Within one-shot HSE06 on r²SCAN+rVV10 orbitals and geometries, a free-standing (111) film of 5 cation layers cut from polar orthorhombic (Pca21) HfO2 (polar axis c, at +1.5% biaxial strain, bare) (remark: not checked against measurements; the k-mesh can miss a band edge) is found to have an electron affinity (EA) based on the bulk conduction band edge, on the face with positive polarisation charge of 1.06 eV and a bulk-referenced electron affinity (negative polarization face) of 2.87 eV.